When a C atom (in a molecule with no bond to the surface; bonded to 4 C) of intact adsorbed dicobalt hexacarbonyl tert-butylacetylene on non-crystalline SiO2 carrying 4.1 OH per nm² of surface (surface concentration Γ = 0.69 nm⁻²) is calculated with HSE06 ΔSCF on r²SCAN+rVV10 geometries (remark: not checked against measurements; one small patch, and a learned potential made the glass; the surface is metastable, as it has a lower form), the core-level C 1s binding-energy shift (relative to C bonded to 4 C in gaseous CCTBA) is -0.85 eV.